a-InGaZnO$_4$ (low density, 4.75 g/cc), O atom (bonded to 3 In and 1 Zn; 3.66 Å from the defect) at an O vacancy holding two H (charge +2; as one H on metal and a hydroxyl; the missing O was bonded to 1 In, 1 Ga and 1 Zn; nearest metals Ga at 1.8 Å, In at 2.1 Å, Zn at 2.6 Å, Ga at 3.1 Å and Zn at 3.8 Å) by DFT-r2SCAN (remark: not checked against measurements; a learned potential made the glass; without the cell's charged background, about 0.2 eV higher per unit of positive charge; with the core hole its sign may differ) => initial-state O 1s binding-energy shift (relative to its element's mean in the defect-free film) 0.14 eV, initial-state O 1s binding-energy shift (relative to the same atom without the defect) 0.14 eV